Calculated properties

Dy2O3 (Ia-3), interstitial Ni by r²SCAN with HSE06 band edges (remark: a lower state may be missing; a further charge may be stable) → lowest value of q among the stable charge states 0.00 e
stibnite Sb$_{2}$S$_{3}$, boron-for-antimony substitution, at the 4c position, 6 × S at ⟨d⟩ = 2.84 Å by DFT-HSE06 (remark: a further charge may be stable; a lower state may be missing) → lowest value of q among the stable charge states -2 e
ordered Mg$_{0.25}$Zn$_{0.75}$Se (P$\bar{4}$3m), argon interstitial defect, atomically ordered alloy by DD-RSH-CAM (remark: the carriers may be the host's own; a lower state may be missing; a further charge may be stable; this method missed its lab check) → lowest value of q among the stable charge states 0.00 e
ZnTe, chromium interstitial defect by r²SCAN+rVV10 with HSE06 band edges (remark: a lower state may be missing; the guest may have taken a host atom's site) → lowest value of q among the stable charge states -1 e
Al$_{7}$BN$_{8}$ (Cm), ruthenium interstitial defect, atomically ordered alloy by r²SCAN with HSE06 band edges (remark: a lower state may be missing; the carriers may be the host's own; a charge may not be stable; a further charge may be stable) → lowest value of q among the stable charge states -2 e
m-HfO$_{2}$, rhodium-for-hafnium substitution by r²SCAN with HSE06 band edges (remark: a further charge may be stable) → lowest value of q among the stable charge states -5 e
luzonite Ga3AlAs4 (P-43m), interstitial C, an ordered alloy by DFT-HSE06 (remark: a lower state may be missing; a charge may not be stable; this method missed its lab check) → lowest value of q among the stable charge states -2 e
cubic La$_{2}$O$_{3}$ (Ia$\bar{3}$), chlorine interstitial defect by r²SCAN with HSE06 band edges (remark: a lower state may be missing; the guest may have taken a host atom's site; a further charge may be stable) → lowest value of q among the stable charge states -1 e
ordered Ga$_{0.25}$Al$_{0.75}$P (P$\bar{4}$3m), tungsten interstitial defect, atomically ordered alloy by DFT-HSE06 (remark: a lower state may be missing; a further charge may be stable; this method missed its lab check) → lowest value of q among the stable charge states 0.00 e
CaF2 (Fm-3m), interstitial Pd by r²SCAN with HSE06 band edges (remark: a lower state may be missing; a further charge may be stable) → lowest value of q among the stable charge states -2 e
CuAu-ordered GaAlAs2 (P-4m2), Br on As's site, an ordered alloy by DD-RSH-CAM (remark: a charge may not be stable) → lowest value of q among the stable charge states -2 e
YAG (Y$_{3}$Al$_{5}$O$_{12}$), cerium-for-yttrium substitution by r²SCAN with HSE06 band edges (remark: a further charge may be stable; the carriers may be the host's own; a charge may not be stable; not checked against measurements) → lowest value of q among the stable charge states -1 e
3R-MoS$_{2}$ (R3m), potassium-for-molybdenum substitution by DD-RSH-CAM (remark: a charge may not be stable) → lowest value of q among the stable charge states -3 e
InAlP2 (P-4m2), Ge on In's site by DFT-HSE06 (remark: a lower state may be missing; a charge may not be stable; a further charge may be stable; this method missed its lab check) → lowest value of q among the stable charge states -1 e
Si$_{2}$CN$_{4}$ (Aea2), tungsten-for-carbon substitution by DFT-HSE06 (remark: a charge may not be stable; a further charge may be stable; the carriers may be the host's own) → lowest value of q among the stable charge states -4 e
m-ZrO$_{2}$, molybdenum interstitial defect by DFT-HSE06 (remark: a lower state may be missing; a charge may not be stable; this method missed its lab check) → lowest value of q among the stable charge states -2 e